wurtzite GaN (P63mc), In on Ga's site next to Mn on Ga's site, charge 0, spin 2, about Cs symmetry, nucleus: Ga with 4 N at 1.92 to 1.96 Å, 3.22 Å from the atom with the most spin, mean of 2 alike
functional: PBEsol on HSE06 geometries
⁶⁹Ga quadrupole coupling constant: 2.90 MHz
site spin magnetisation (Voronoi-cell integration): 0.016 electrons